First-principles data

HZO [Pc], tantalum–nitrogen defect pair (Ta(Hf)–N(O)), polar orthorhombic phase, Hf and Zr in alternate (001) planes, charge 0, at a 4-fold site of O, C1 symmetry, local vibrational mode: the only one by PBEsol at r²SCAN's lattice (remark: its lab check passed, but had no case like this; may lie within the host's longitudinal optical band) → wave number within the harmonic approximation 774 cm^-1
hydroxylated α-cristobalite SiO2(101) (single silanols, 4.9 OH/nm²), band of the bend of OH bonded to Si (mixed with the motion of the slab's own bonds; Si-O stretch of OH bonded to Si; 2 modes per cell) at the reacting site before the step O-H* + Hf(NEtMe)4 → O-Hf(NEtMe)3* + HNEtMe, computational cell 1.6 nm² in area by DFT (PBEsol) (remark: such values missed their lab check in r2SCAN+rVV10) → mean harmonic wavenumber weighted by IR intensity 991 cm^-1
baddeleyite-type hafnium oxide, tin–silicon defect pair (Sn(Hf)–Si(Hf)), charge +1, C1 symmetry, local vibrational mode: the 3rd highest of 3, mainly a stretch of O-Si by PBEsol at r²SCAN's lattice (remark: its lab check passed, but had no case like this; may lie within the host's longitudinal optical band) → wave number within the harmonic approximation 823 cm^-1
gallium nitride, hydrogen interstitial (H(i)), charge -1, C3v symmetry, local vibrational mode: the highest of 2, 2-fold degenerate by HSE06 at r²SCAN's lattice → wave number within the harmonic approximation 1473 cm^-1
clean Si(001)-2×1, band of the antisymmetric deformation of SiH3 bonded to C (mixed with the umbrella of SiH3 bonded to C; 2 modes per cell) at the reacting site after the step SiH4(g) → SiH3* + H* (at the two atoms of one dimer (bare Si and bare C)), 2.4 nm² cell by rev-vdW-DF2 (remark: the product may have lower forms) → mean harmonic wavenumber weighted by IR intensity 1883 cm^-1
amorphous Al2O3 with 7.2 OH per nm², band of the Si-O stretch of O bonded to Al and Si (mixed with the Al-O stretch of O bonded to Al and Si; one mode per cell) at the reacting site after the step O-H* + SiMe3(NMe2) → O-SiMe3* + HNMe2, 1.1 nm² cell by rev-vdW-DF2 (remark: such values missed their lab check in r2SCAN+rVV10; one small patch, and a learned potential made the glass; the product may have lower forms) → wave number (harmonic) 1061 cm^-1
C [Fd-3m], Be on C's site next to interstitial H, charge -1, Cs symmetry, local vibrational mode: the 3rd highest of 3 by HSE06 at r²SCAN's lattice → wave number within the harmonic approximation 1415 cm^-1
monoclinic zirconia [P2_1/c], carbon–carbon defect pair (C(O)–C(O)), charge +4, at a 3-fold site of O, C1 symmetry, local vibrational mode: the 2nd highest of 3 by PBEsol at r²SCAN's lattice (remark: its lab check passed, but had no case like this) → wave number within the harmonic approximation 1058 cm^-1
4H-silicon carbide, hydrogen–vacancy defect pair (H(i)–V(Si)), 4H polytype, charge -1, C3v symmetry, local vibrational mode: the 3rd highest of 3, mostly of atoms other than the defect's H, in a phonon gap by HSE06 at r²SCAN's lattice (remark: its lab check passed, but had no case like this; the ground state's spin is unsure) → wave number within the harmonic approximation 660 cm^-1
otherwise H-covered Ge(110), band of the bend of GeH bonded to three Ge (4 modes per cell) at the reacting site before the step H2S(g) → SH* + H* (at two bonded surface atoms (bare Ge and bare Ge)), 1.4 nm² cell by rev-vdW-DF2 → mean harmonic wavenumber weighted by IR intensity 539 cm^-1
β-Si3N4(0001) surface terminated with 6.0 NH2 and 6.0 NH per nm², band of the antisymmetric N-H stretch of weakly hydrogen-bonded NH2 bonded to Si (one mode per cell) at the reacting site after the step N-H* + SiMe3Cl → N-SiMe3* + HCl, computational cell 1.5 nm² in area by r²SCAN+rVV10 (remark: such values missed their lab check in r2SCAN+rVV10; the product may have lower forms) → wave number (harmonic) 3618 cm^-1, harmonic frequency of the deuterated isotopologue (D replacing H) 2667 cm^-1
hydroxylated β-Ga2O3(010) surface with 5.8 terminal and 5.8 bridging OH groups per nm², band of the bend of OH bonded to Ga (the 2nd highest in wavenumber of 4 such; 2 modes per cell), computational cell 1.4 nm² in area by rev-vdW-DF2 (remark: such values missed their lab check in r2SCAN+rVV10) → mean harmonic wavenumber weighted by IR intensity 945 cm^-1
AlN(10-10), with one NH2 on each top Al and one H on each top N, band of the symmetric N-H stretch of weakly hydrogen-bonded NH2 bonded to Al (6 modes per cell) at the reacting site before the step N-H* + HfCl4 → N-HfCl3* + HCl, 0.9 nm² cell by rev-vdW-DF2 → mean harmonic wavenumber weighted by IR intensity 3328 cm^-1
dimerized 2×1 (100) surface of Si0.5Ge0.5 with one hydrogen atom chemisorbed on each dimer atom, band of the antisymmetric deformation of CH3 bonded to Si (6 modes per cell) at the reacting site after the step Si-H* + SiMe3(NMe2) → Si-SiMe3* + HNMe2, computational cell 1.2 nm² in area by DFT (PBEsol) (remark: one random arrangement of the alloy; the product may have lower forms) → mean harmonic wavenumber weighted by IR intensity 1374 cm^-1